DFT (r2SCAN) gives Mg₁₂RhZn₆ [R-3] a spectral width of the hyperbolic regime of 0.00 eV and an absorptive part ε2 of the interband dielectric function averaged from 800 to 2500 nm of 71.
DFT (r2SCAN) gives CrNi₂Pt [P4/mmm] a spectral width of the hyperbolic regime of 0.00 eV and an absorptive part ε2 of the interband dielectric function averaged from 800 to 2500 nm of 38.
DFT (r2SCAN) gives La₈RuGa₂ [C2/m] a spectral width of the hyperbolic regime of 0.00 eV and an absorptive part ε2 of the interband dielectric function averaged from 800 to 2500 nm of 47.
DFT (r2SCAN) gives CuAuO₂ [C2/m] a spectral width of the hyperbolic regime of 0.57 eV and an absorptive part ε2 of the interband dielectric function averaged from 800 to 2500 nm of 16.
DFT (r2SCAN) gives YZn₁₁Ga [C2/m] a spectral width of the hyperbolic regime of 0.00 eV and an absorptive part ε2 of the interband dielectric function averaged from 800 to 2500 nm of 42.
DFT (r2SCAN) predicts that Ba₂Ag₄Zn₃Ga [P-4m2] has a spectral width of the hyperbolic regime of 0.00 eV and an absorptive part ε2 of the interband dielectric function averaged from 800 to 2500 nm of 45.
DFT (r2SCAN) gives YIrCu [Imma] a spectral width of the hyperbolic regime of 0.00 eV and an absorptive part ε2 of the interband dielectric function averaged from 800 to 2500 nm of 41.
DFT (r2SCAN) gives SrPt₅Ge₂ [Immm] a spectral width of the hyperbolic regime of 0.00 eV and an absorptive part ε2 of the interband dielectric function averaged from 800 to 2500 nm of 37.